DFT results

## Sn2GeSiO8 in Cmmm
PBE0@PBE results
computed band gap: 4.02 eV

## AuBiAsBr in R3m, rhombohedral
HSE06@PBE results
computed band gap: 0.92 eV

## NaSbOSe in R3m, rhombohedral
HSE06 results
computed band gap: 1.96 eV

## VNb₂TaO₈ in Pm, monoclinic
PBEsol results
computed band gap: 0.00 eV

## 2H-SiGe, uniaxial [112̄0] strain of -2.4%
PBEsol results
remark: doubtful: the gap is so narrow that the bands may be crossed or inverted
computed band gap: 0.09 eV
experimental value: Si0.5Ge0.5 (alloy, amorphous): optical gap = 1.45 eV (film, hydrogenated a-Si,Ge:H, about 50 at.% Ge, glow discharge, Tauc plot)

## ZrGe₂SiTe₈ in C2/m, monoclinic
HSE06 results
computed band gap: 0.00 eV

## BaSrHf₂O₆ in P4/mmm, tetragonal, +1.5% isotropic strain within the (110) plane
PBE results
computed band gap: 3.60 eV

## ZrNbF6 in Fm-3m
r2SCAN results
computed band gap: 0.00 eV

## Hf2SeSF4 in P4/mmm
PBE results
computed band gap: 1.21 eV

## Sc₂SnHfO₆ in R3̄, rhombohedral, external pressure of 3 GPa
PBE results
computed band gap: 2.54 eV

## Ba₂AsVO₆ in P4/mmm, tetragonal, in the unit cell of Ba₂SbVO₆
PBE results
computed band gap: 0.00 eV

## MgAl in R3̄m, rhombohedral, uniaxial [11̄00] strain of -2%
PBEsol results
computed band gap: 0.00 eV
experimental value: unstrained MgAl (phase not stated): band gap = 0 eV (metallic, no gap)